DFT results

Ca4IrCu (space group C2/c, monoclinic) | HSE06 | average DOS within approximately ±0.4 eV of the Fermi level 0.447 states/eV per atom
rutile tin dioxide (space group P4_2/mnm, tetragonal), Cd substituting for Sn (CdSn), 1 in 8 | r2SCAN+rVV10 (remark: doubtful: the moment doesn't fit the electron count, so bands are partly filled on this k-mesh) | total spin moment m_s of the cell 1.82 μ_B | largest atomic spin magnetic moment 0.235 μ_B
SrYAgSe3 (space group P2_1/m, monoclinic), (100) surface, 8.0 Å film | PBEsol | CBM depth below vacuum 4.17 eV
Ni2AgCuIn8 (space group P422, tetragonal), (110) surface, 13.9 Å film | MACE-MPA-0 (machine-learned potential) | γ_surf 0.53 J/m²
La3Pt4 (space group R-3, rhombohedral), Co substituting for Pt (CoPt) (site 2 of 3), 1 in 16 | r2SCAN | average DOS within approximately ±0.4 eV of the Fermi level 0.473 states/eV per atom
Sc3Pd2Cu (space group P-3m1, trigonal), Zr substituting for Sc (ZrSc) (next to 1 Cu and 7 Pd), 1 in 18 | HSE06 | average DOS within approximately ±0.4 eV of the Fermi level 0.540 states/eV per atom
lanthanum disilicate (La2Si2O7) (space group C2/m, monoclinic), (110) surface, 11.4 Å film | r2SCAN | CBM depth below vacuum 1.01 eV
KZrTe2 (space group R3m), (11-20) surface, 6.1 Å film | r2SCAN | average DOS within approximately ±0.2 eV of the Fermi level 0.285 states/eV per atom
Mn3Fe4 (space group C2/m, monoclinic) | MEAM (force field) | average volume per atom 12.0 A^3/atom
U2Co2In (space group P4/mbm), (100) surface, 7.3 Å film | PBEsol | theoretical energy gap 0.00 eV
TiGeO4 (space group I4_1md, tetragonal), neutral Ge vacancy defect (VGe), 48-atom cell, from the pure elements | SevenNet-0 (machine-learned potential) | E_f 9.46 eV
Ti6GeSi2 (space group P31m), Hf substituting for Ti (11-fold site), 1 in 18 | LDA | average DOS within approximately ±0.4 eV of the Fermi level 0.757 states/eV per atom
K2LiScCl6 (space group I4/m), Tl substituting for K, 1 in 10 | HSE06 | theoretical maximum gap around the Fermi energy 5.347 eV | theoretical highest occupied to lowest unoccupied eigenvalue gap 5.347 eV
Ba2SrPd4Bi3 (space group C222, orthorhombic), Sn substituting for Bi (SnBi) (5-fold site), 1 in 9 | r2SCAN | substitution energy -0.25 eV
iridium oxide (IrO2) (space group Pa-3, cubic), Se substituting for O (SeO), 1 in 16 | r2SCAN (remark: doubtful) | substitution energy 3.60 eV
Cu4In3AlO8 (space group C2/m, monoclinic) | GAM | theoretical maximum gap around the Fermi energy 0.813 eV | theoretical highest occupied to lowest unoccupied eigenvalue gap 0.813 eV